According to hybrid DFT (HSE06), Al₃ZnPt₄ (I4/mmm) has a computed electronic band gap of 0.00 eV.
According to HSE12s+SOC, F substituting for S (next to 1 Mo and 2 Nb) in ReMo₂NbS₈ (Pmm2) (on 1 of 16 sublattice sites) has a near-Fermi-level density of states (DOS, window half-width ≈ 0.4 eV) of 0.214 states/eV per atom.
At the TASK level, Ga₄ZnMn₅ (P4/mmm) shows a near-Fermi-level density of states (DOS, window half-width ≈ 0.4 eV) of 0.478 states/eV per atom, a spin polarisation near the Fermi level of -36.92 % and a maximum site-projected spin moment of 3.593 μB.
According to DFT (r2SCAN), the (101) surface of IrO2 (P42/mnm) (5.2 Å film) has an E_surf of 1.93 J m⁻².
According to HISS, a (010)-oriented surface of Sc₃As₂ (Pnma) (5.8 Å slab) has a workfunction of 3.65 eV.
At the r2SCAN+rVV10 level, In substituting for Rh in RhIrLa₂P₂O₂ (P4̄m2) (on 1 of 4 sublattice sites) (remark: doubtful: it includes the strain energy of another functional's geometry) shows a substitutional energy of 3.16 eV.
According to DFT (PBEsol), Mg substituting for W in V₂WO₆ (P4₂/mnm) (on 1 of 4 sublattice sites) has a substitutional energy of -1.82 eV.
According to EAM (force field), Cu₃Pt₃Ag₂ (R3̄m) has a G_Hill of 55.19 GPa, a Hill-averaged Young's modulus of 149.9 GPa, an elastic tensor component C11 of 276.1 GPa, an elastic tensor component C12 of 144.4 GPa, an elastic tensor component C13 of 116.7 GPa and an elastic tensor component C33 of 281.1 GPa.
According to DFT (r2SCAN), a (100)-oriented surface of Ga₄YSr (I4̄m2) (8.4 Å slab) has a near-Fermi-level density of states (DOS, window half-width ≈ 0.2 eV) of 0.508 states/eV per atom.
According to HSEsol, a (110)-oriented surface of Ni₂Ti₃ (P4/mmm) (8.4 Å slab) has a workfunction of 4.02 eV.
According to optB88-vdW, Rb substituting for Ba (site 1 of 2) in AlBaGe (P6₃/mmc) (on 1 of 16 sublattice sites) (remark: doubtful: it includes the strain energy of another functional's geometry) has a substitutional energy of 1.25 eV.
At the r2SCAN+D3(BJ) level, a sheet of Fe2NiTe2 (Ibam) (1 layer) shows a magnetic moment of 1.41 μ_B/atom.
At the DFT (r2SCAN) level, a (001) thin film of PdLaGe₂ (thickness ≈ 9 Å, Lu substituted for the outermost La) shows a computed electronic band gap of 0.00 eV.
At the hybrid DFT (HSE06) level, a (101̄0)-oriented surface of AlIrTa (P6̄2m) (19.3 Å slab) shows a workfunction of 4.56 eV.
At the EAM (force field) level, CuAuPt₂ (P6₃/mmc) (remark: without LO-TO splitting) shows a top zone-centre optical mode of 230 cm⁻¹.
According to hybrid DFT (HSE06), Au substituting for Mg in MgRh4Zn2In (P4/mmm) (1 in 4) has a near-Fermi-level density of states (DOS, window half-width ≈ 0.4 eV) of 0.354 states/eV per atom.